Computed values

compound & symmetry & case & theory & remark & result \\
\hline
Pd$_{6}$AgBi & No. 123 & - & HSE & - & volume per atom 16.3 Å³/atom \\
RhSb(001) surface & No. 62 & 15.8 Å thin film & GGA-PBEsol & - & N(E) within ~0.2 eV of E$_{F}$ 0.400 states/eV per atom \\
MgNiO3 & Pnma & (100) surface, 5.1 Å film & AM05 & - & electron affinity (EA) 5.45 eV \\
Al$_{2}$VO$_{5}$(001) surface & No. 63 & 14.3 Å thin film & HSE & - & highest spin moment of any atom 0.858 Bohr magnetons \\
InLaTe$_3$Zn & P2$_1$/m, monoclinic & - & Hartree-Fock & - & VRH shear modulus G 6.86 GPa; VRH Young's modulus 16.81 GPa; Poisson's ratio (Voigt–Reuss–Hill average) 0.226; aggregate compressional wave velocity V$_{P}$ 2.125 km s⁻¹; v$_{t}$ (polycrystal) 1.265 km s⁻¹; θ$_{D}$ from elastic constants 116.9 K \\
RuRh$_{2}$Pt(100) surface & No. 139 & 3.8 Å thin film & r2SCAN+SOC & doubtful: it includes the strain energy of another functional's geometry & surface energy 2.67 J m-2 \\
SrCaPt8B2 & P-31m & - & r²SCAN & - & lattice parameter a 5.507 Å; c-axis lattice parameter 7.517 Å \\
Zr$_{5}$NiSb$_{3}$ & No. 193 & Au replacing Ni, 1 out of 4 & PET-OMat-S (machine-learned potential) & - & substitution energy -0.09 eV \\
CuWO$_{4}$(001) surface & No. 14 & 7.9 Å thin film & GGA-PBEsol & not the ground state; doubtful: two programs disagree under PBEsol & N(E) within ~0.2 eV of E$_{F}$ 0.114 states/eV per atom \\
TaMo$_{3}$Se$_{6}$Te$_{2}$ & No. 156 & Cl replacing Se (site 1 of 6), 1 out of 18 & r2SCAN+rVV10 & - & lattice parameter a 3.404 Å; c-axis lattice parameter 26.48 Å; doped-site bond distance d$_{avg}$, averaged over the 3 nearest neighbours 2.523 Å; ΔV/V (per-atom volumes) -0.158 % \\
MgY$_{2}$N & No. 194 & Cd replacing Mg, 1 out of 8 & r2SCAN+rVV10 & - & N(E) within ~0.4 eV of E$_{F}$ 0.813 states/eV per atom \\
VSn$_{2}$Se$_{6}$ & No. 148 & two-dimensional structure, number of layers: 1 & r²SCAN & not the ground state; doubtful: it includes the strain energy of another functional's geometry & ΔH$_{f}$ -0.46 eV atom⁻¹ \\